Simulation summary

Formula & Space group & System & Functional & Remark & Result \\
\hline
hafnium zirconate & No. 7 & lanthanum substituting for zirconium next to fluorine substituting for oxygen, polar orthorhombic phase, Hf and Zr in alternate (001) planes, charge -1, spin 1/2, on the O site with 1 Hf and 2 Zr at a mean 2.11 Å, about C1 symmetry, nucleus: Hf with 7 O at 2.06 to 2.23 Å, 3.38 Å from the atom with the most spin & HSE & this charge is never the stable one & Voronoi spin population of the atom 0.019 electrons; spin-up minus spin-down s occupation in the atom's PAW sphere 0.001 electrons; d contribution to the site's PAW-sphere spin magnetisation 0.018 electrons \\
monoclinic hafnium(IV) oxide & - & cadmium substituting for hafnium, charge -1, spin 1/2, about C1 symmetry, nucleus: Cd with 7 O at 2.15 to 2.46 Å, part of the defect, 2.46 Å from the atom with the most spin & r²SCAN on HSE06 geometries & this charge is never the stable one & Voronoi spin population of the atom 0.028 electrons \\
tetragonal hafnium(IV) silicate & No. 141 & oxygen vacancy defect next to lanthanum substituting for hafnium, charge 0, spin 1/2, about Cs symmetry, nucleus: Hf with 8 O at 2.09 to 2.27 Å, 3.62 Å from the atom with the most spin & HSE & this charge is never the stable one & Voronoi spin population of the atom 0.009 electrons; spin-up minus spin-down s occupation in the atom's PAW sphere 0.001 electrons; site-projected net spin of p character (PAW sphere) 0.001 electrons; d contribution to the site's PAW-sphere spin magnetisation 0.007 electrons \\
3C-carborundum & No. 216 & aluminum substituting for silicon next to aluminum substituting for silicon, 3C polytype, charge -1, spin 1/2, about C2v symmetry, nucleus: Si with 4 C at 1.85 to 1.89 Å, 3.57 Å from the atom with the most spin, mean of 4 alike & r²SCAN on HSE06 geometries & - & Voronoi spin population of the atom -0.002 electrons \\
germanium & - & substitutional mercury, at the measured lattice, charge -1, spin 1/2, about Cs symmetry, nucleus: Ge with 4 Ge at 2.43 to 2.46 Å, 6.26 Å from the atom with the most spin & HSE & probably depends on the cell's size; sensitive to the k-mesh & Voronoi spin population of the atom 0.016 electrons; spin-up minus spin-down s occupation in the atom's PAW sphere 0.001 electrons; site-projected net spin of p character (PAW sphere) 0.010 electrons \\
rutile SnO2 & P42/mnm & Mo on Sn's site, charge +1, spin 1/2, about D2h symmetry, nucleus: Mo with 6 O at 1.94 to 1.99 Å, part of the defect and with the most spin & DD-PBE0 on HSE06 geometries & - & Voronoi spin population of the atom 0.829 electrons \\
elemental silicon & - & substitutional sulfur next to substitutional platinum, charge +1, spin 1/2, about C1 symmetry, nucleus: Si with 4 Si at 2.35 to 2.36 Å, 5.94 Å from the atom with the most spin & PBEsol on HSE06 geometries & - & Voronoi spin population of the atom 0.027 electrons \\
gallium monoarsenide & - & tin substituting for gallium next to an arsenic antisite on the gallium site, charge 0, spin 1/2, about Cs symmetry, nucleus: Ga with 4 As at 2.45 to 2.46 Å, 8.1 Å from the atom with the most spin, mean of 2 alike & HSE & - & Voronoi spin population of the atom 0.005 electrons; spin-up minus spin-down s occupation in the atom's PAW sphere 0.003 electrons; site-projected net spin of p character (PAW sphere) 0.002 electrons \\
cubic Y2O3 & Ia-3 & N on O's site next to a vacancy of Y, charge -3, spin 1/2, on the Y site with 6 O at a mean 2.28 Å, about C1 symmetry, nucleus: Y with 5 O at 2.12 to 2.40 Å and 1 N at 2.31 Å, 2.31 Å from the atom with the most spin & DD-PBE0 on HSE06 geometries & - & Voronoi spin population of the atom 0.009 electrons \\
monoclinic ZrO2 & P21/c & Ag on Zr's site, charge +2, spin 1/2, about C1 symmetry, nucleus: O with 3 Zr at 2.07 to 2.13 Å, 2.67 Å from the atom with the most spin & r²SCAN on HSE06 geometries & a lower, rearranged state exists & Voronoi spin population of the atom 0.084 electrons \\